DFT results

At the PBE+D3(BJ) level, cubic cadmium telluride (+1.2% biaxial strain in the (001) plane) shows a lowest zone-center optical phonon frequency (negative if imaginary) of 143.3 cm-1. According to LDA, wurtzite CdS (space group P63mc) has a lowest zone-center optical phonon frequency (negative if imaginary) of 38.67 cm-1. According to PBEsol, ZnMgSe2 (space group R-3m) has a lowest zone-center optical phonon frequency (negative if imaginary) of 64.76 cm-1. According to r2SCAN, Zr3Te2S (space group R32) (+1.6% biaxial strain in the (0001) plane) has a lowest zone-center optical phonon frequency (negative if imaginary) of 114.2 cm-1. According to PET-OMAD-S (machine-learned potential), rock-salt TiN (space group Fm-3m) (+1% uniaxial strain along [110]) has a lowest zone-center optical phonon frequency (negative if imaginary) of 526.6 cm-1. At the MACE-MPA-0 (machine-learned potential) level, Mo3ZnLa2O10 (space group I-4m2) shows a lowest zone-center optical phonon frequency (negative if imaginary) of 34.94 cm-1. According to PET-MAD-S 1.6 (machine-learned potential), zinc germanium nitride (space group R3m) has a lowest zone-center optical phonon frequency (negative if imaginary) of 132.5 cm-1. According to MACE-MPA-0 (machine-learned potential), TaNbAl6 (space group C2/m) has a lowest zone-center optical phonon frequency (negative if imaginary) of 149.2 cm-1. According to PBE, Tl2MgAs2 (space group R-3m) (on the lattice of MgAl2As2) has a lowest zone-center optical phonon frequency (negative if imaginary) of 39.76 cm-1. In experiments on BAsO4 (I-4), the refractive index is 1.68 (tetragonal, at 589 nm). According to PBEsol, cristobalite-type boron arsenate has a lowest zone-center optical phonon frequency (negative if imaginary) of 203.3 cm-1, an average ε∞ of 3.095, an orientationally averaged refractive index in the long-wavelength limit of 1.759 and a Δn (ne − no) of 0.024. According to PBE, AlAg (space group R-3m) (+0.8% uniaxial strain along [0001]) has a lowest zone-center optical phonon frequency (negative if imaginary) of 119.5 cm-1. At the PBEsol level, SiSn (space group R-3m) (-1% biaxial strain in the (11-20) plane) shows a lowest zone-center optical phonon frequency (negative if imaginary) of 47.59 cm-1. At the MACE-MPA-0 (machine-learned potential) level, Sc2ZnO4 (space group R3m) shows a lowest zone-center optical phonon frequency (negative if imaginary) of 89.86 cm-1. According to PET-OMAD-S (machine-learned potential), SnAu6Ge (space group Pmm2) has a lowest zone-center optical phonon frequency (negative if imaginary) of 40.85 cm-1. At the PET-OMat-S (machine-learned potential) level, rock-salt silicon carbide (space group Fm-3m) (+3% biaxial strain in the (001) plane) shows a lowest zone-center optical phonon frequency (negative if imaginary) of 188.0 cm-1. At the PBE level, AlInSb2 (space group P-4m2) (+1.5% shear strain between [001] and [110]) shows a lowest zone-center optical phonon frequency (negative if imaginary) of 51.03 cm-1.